Q: What does r2SCAN give for LaTaO4 (I-4m2) (remark: doubtful: it includes the strain energy of another functional's geometry)?
A: The enthalpy of formation is -3.4 eV/atom.

Q: What does r2SCAN give for SnGe3Se3Te (Pm) (remark: doubtful: it includes the strain energy of another functional's geometry)?
A: The enthalpy of formation is -0.2 eV/atom.

Q: What does PBE give for TaMoO4 (P21/c) (remark: doubtful: it includes the strain energy of another functional's geometry)?
A: The enthalpy of formation is -2.1 eV/atom.

Task: estimate the SevenNet-l3i5 (machine-learned potential) result for GeSiCSn (P3m1).
Answer: enthalpy of formation 0.4 eV/atom

Q: What does LDA give for LaGeSi (I-4m2)?
A: The enthalpy of formation is -0.7 eV/atom.

Q: What does SevenNet-l3i5 (machine-learned potential) give for TiInP2 (P4/mmm)?
A: The enthalpy of formation is -0.4 eV/atom.

Q: What does SCAN give for Ir4GeSi3 (R3) (remark: doubtful: it includes the strain energy of another functional's geometry)?
A: The enthalpy of formation is -0.5 eV/atom.

Task: estimate the PET-MAD-S 1.6+D3(BJ) (machine-learned potential) result for Sr2InSbN4 (C2/m).
Answer: enthalpy of formation -0.4 eV/atom

Q: What does PBE+U give for YPb2Mn3O8 (P4/mmm)?
A: The enthalpy of formation is -2.2 eV/atom.

Task: estimate the PBE result for HfZrNb2O8 (Pm).
Answer: enthalpy of formation -2.9 eV/atom

Task: estimate the MACE-MPA-0 (machine-learned potential) result for WCo3GeSi3 (R3).
Answer: enthalpy of formation -0.3 eV/atom

Task: estimate the PW91 result for Ag2CuIn (P3m1) (remark: doubtful: it includes the strain energy of another functional's geometry).
Answer: enthalpy of formation 0.1 eV/atom

Q: What does PET-OMat-S (machine-learned potential) give for Ta3NbIr8 (P3m1)?
A: The enthalpy of formation is -0.3 eV/atom.

Q: What does r2SCAN give for VCuI2F (C2/m) (remark: doubtful: it includes the strain energy of another functional's geometry)?
A: The enthalpy of formation is -1.1 eV/atom.

Task: estimate the AM05 result for Sr2HfMnO6 (I4/m) (remark: doubtful: it includes the strain energy of another functional's geometry).
Answer: enthalpy of formation -2.9 eV/atom

Task: estimate the r2SCAN result for La2FeAlO6 (P4/mmm) (remark: doubtful: it includes the strain energy of another functional's geometry).
Answer: enthalpy of formation -3.1 eV/atom